Simulation summary

## AlN (11−20) with a CuAu (101) overlayer
r2SCAN+rVV10 results
spacing: 2.11 Å

## Mg(0001) on CeO2(111) (fluorite structure)
r2SCAN+rVV10 results
spacing: 1.21 Å

## Sr-ended SrMoO$_3$ (001) with a TiAl (101) overlayer
r2SCAN+rVV10 results
spacing: 2.37 Å

## baddeleyite-type ZrO$_2$ (111) with a K (110) overlayer
r2SCAN+rVV10 results
spacing: 2.04 Å